Computed values

| crystal | space group | case | theory | result |
|---|---|---|---|---|
| Ba2Sr3Pd | Immm, No. 71 | (010)-oriented surface, thickness t = 11.9 Å | r2SCAN+rVV10 | N(E) within ~0.2 eV of EF 0.950 states/eV per atom |
| W2Mo3S6Se4 | Cm, No. 8 | - | HISS+SOC | calculated Eg 1.50 eV |
| Ni3Si | I4/mmm, No. 139 | (100)-oriented surface, thickness t = 5.2 Å | TASK | work function Φ 4.47 eV |
| D022 TaAl3 | - | substitutional Au on the Ta site, 1/9 substitution | OFR2 | N(E) within ~0.4 eV of EF 0.225 states/eV per atom |
| Ba5Co5O14 | P-3m1, No. 164 | substitutional La on the Ba site (6-fold site), 1/5 substitution | PBEsol | net spin magnetisation per cell 10 Bohr magnetons; largest atomic spin magnetic moment 2.540 Bohr magnetons |
| Cd2Ga8P8SeS | Pm, No. 6 | - | PBEsol | hole eff. mass (directional harmonic avg.) 0.215 m_e; mixing energy relative to CdGa4P4S and CdGa4P4Se in the R3m structure 0.220 meV per atom |
| HgMnF6 | R-3, No. 148 | neutral F interstitial, 32-atom simulation cell | PBEsol+DMFT | maximum dynamically screened moment of a d shell in the paramagnetic state 2.959 Bohr magnetons; max. instantaneous d moment 3.111 Bohr magnetons |
| NiPt2Ag5 | Cmmm, No. 65 | - | SevenNet-l3i5 (machine-learned potential) | K0 129 GPa |